Computed values

[GGA-PBEsol] Sn5Ge5Si2 (P3m1), Al atom occupying a Ge lattice site (site 1 of 5), 1-in-15 replacement (remark: doubtful): energy of substitution = 0.3 eV